Calculated properties

compound; functional; remark; result
Im3̄m Ta(110) on a Pnma Zr₃N₄(101) substrate; r²SCAN+rVV10; this method failed a lab check: work of separation; work per unit area to separate the interface into two free surfaces 2.87 J/m^2
Pnma Co₂Si(001) on a Pm3̄m K₃OI(100) substrate; r²SCAN+rVV10; this method failed a lab check: work of separation; work per unit area to separate the interface into two free surfaces 1.74 J/m^2
P4̄m2 Ga₂AsP(100) [zincblende (110)] on a F4̄3m GaAs(110) substrate; r²SCAN+rVV10; -; "reversible work per unit area to separate the interface into two free surfaces 1.87 J/m^2; d_min across the interface 2.37 Å; interface dipole Δ 0.05 eV"
P6/mmm AlB₂(0001) on a Fm3̄m Li₂Te(111) substrate; r²SCAN+rVV10; this method failed a lab check: work of separation; work per unit area to separate the interface into two free surfaces 0.54 J/m^2
film of Rh(001) on orthorhombic perovskite-type LaScO₃(001); r²SCAN+rVV10; this method failed a lab check: a work of adhesion's change between two substrates; "reversible work per unit area to separate the interface into two free surfaces 1.82 J/m^2; work of adhesion Wad (at most 2γ_metal) 1.82 J/m^2; contact angle 114 deg"
film of Al(111) on B-terminated aluminium diboride-type HfB₂(0001); r²SCAN+rVV10; -; "reversible work per unit area to separate the interface into two free surfaces 3.41 J/m^2; work of adhesion Wad (at most 2γ_metal) 2.06 J/m^2; contact angle 0 deg; interface spacing 2.01 Å"
P42/mnm RuO2(110) on Pnma Na2S5(110); r²SCAN+rVV10; this method failed a lab check: work of separation; work per unit area to separate the interface into two free surfaces 0.88 J/m^2
P6̄2m CaAgAs(101̄0) on an I4₁/amd GdVO₄(100) substrate; r²SCAN+rVV10; -; "work per unit area to separate the interface into two free surfaces 0.81 J/m^2; minimum atom–atom distance between film and substrate 2.29 Å; interface dipole Δ -1.00 eV"